{"compound": "reaction Ru(tmm)(CO)3* → Ru(CH2C(CH)CH2)(CO)3* + H* on Ru(0001) precovered with 3.1 tmm per nm²", "system": "1.59 nm² cell, tmm: trimethylenemethane", "method": "harmonic transition-state theory on rev-vdW-DF2", "remark": "this method missed its lab check on clean surfaces' barriers; may be too fast, as any rise to the separated fragments isn't counted", "200 °C forward rate constant, log10(k/s⁻¹)": 1.4, "300 °C forward rate constant, log10(k/s⁻¹)": 2.9, "400 °C forward rate constant, log10(k/s⁻¹)": 4.0, "log10 of the reactive uptake coefficient at 300 °C, excluding site blocking by the layer": -10.4}
{"compound": "vitreous Si4O5N2", "system": "reaction Si-O + HF → Si-F + H-O of one molecule with one Si-O bond, after reaction at a typical 1.62 Å bond between the Si under attack (4 O neighbors) and the leaving O (2 Si neighbors, bond angle 131°)", "method": "r2SCAN+rVV10", "remark": "a learned potential made the glass", "QTAIM charge of the attacked Si center [e]": 3.29, "Bader charge of the leaving oxygen [e]": -1.50, "QTAIM charge of the molecule's F atom [e]": -0.84, "Bader charge on the transferred H atom [e]": 0.68}
{"compound": "CH3CH2CH3 adsorbed on the (111) facet of CoSi2 with Si as the terminating layer", "method": "optB88-vdW//rev-vdW-DF2", "remark": "the same calculation in rev-vdW-DF2 missed its lab check", "energy of adsorption (negative = exothermic) [eV]": -0.37, "formation energy w.r.t. CH4(g) + H2(g) [eV]": 0.97}
{"compound": "wurtzite AlN", "space_group": "P63mc", "system": "interstitial Fe, neutral, 2 unpaired electrons", "method": "r2SCAN", "distance between Fe and its 3 nearest N neighbours [Å]": 2.03, "spring constant along the Fe–N axis for each of the 3 nearest N atoms [eV/Å²]": 9.1, "distance between Fe and its 3 nearest Al neighbours [Å]": 2.26, "spring constant along the Fe–Al axis for each of the 3 nearest Al atoms [eV/Å²]": 7.3, "distance from Fe to each of its 4th through 6th closest Al neighbors [Å]": 2.29, "k_stretch(Fe–Al) for the 4th–6th nearest Al [eV/Å²]": 7.3}